We ran DFT-PBEsol on Mg8S6SeTe (space group Cm) and found that its average distance d_avg from Mg to the 4 nearest atoms is 2.506 Å.